First-principles data

1. zincblende Ge0.5Si0.5, Ni on the Ge site, ordered model, charge q = 0, n_def = 1×10²⁰ cm⁻³: PBEsol (partly with r2SCAN force constants) + T-matrix and Boltzmann transport (remark: the same calculation in r2SCAN missed its lab check; rough, as its electronic state depends on the k-points; the real, disordered material conducts heat much less well; the force constants are rough) mean phonon-defect scattering rate from the mass change alone (0.5 THz) 0.00044 ns⁻¹, mean phonon-defect scattering rate from the mass change alone (1 THz) 0.0076 ns⁻¹, mean phonon-defect scattering rate from the mass change alone (1.5 THz) 0.046 ns⁻¹, mean phonon-defect scattering rate from the mass change alone (2 THz) 0.24 ns⁻¹, mean phonon-defect scattering rate from the mass change alone (3 THz) 3.6 ns⁻¹, mean phonon-defect scattering rate from the mass change alone (4 THz) 5.1 ns⁻¹